{"formula": "β-gallium oxide", "case": "(100) in-plane biaxial strain of +2.4%", "xc": "r2SCAN+D4", "energy relative to the unstrained cell [meV/atom]": 9.265, "mean in-plane stress, positive in tension [GPa]": 5.855}
{"formula": "HfSnS₃Se", "sg": "Pm", "xc": "MS0", "remark": "doubtful", "hole mass (harmonic mean over directions) [m_e]": 0.621}
{"formula": "Cd₂PbSSeTe", "sg": "I4mm", "xc": "PET-MAD-S 1.6 (machine-learned potential)", "shear modulus (Hill average) [GPa]": 22.21, "Young's modulus (Hill average) [GPa]": 57.62, "elastic constant C11 [GPa]": 95.10, "elastic constant C12 [GPa]": 45.12, "elastic constant C13 [GPa]": 31.52, "elastic constant C33 [GPa]": 50.16}
{"formula": "ordered Mg₁.₅Zn₀.₅Cu", "sg": "Cmmm", "case": "with the lattice vectors of Mg₃Au₂Zn", "xc": "MS-PBEl", "density of states within about 0.2 eV of the Fermi level [states/eV per atom]": 0.306}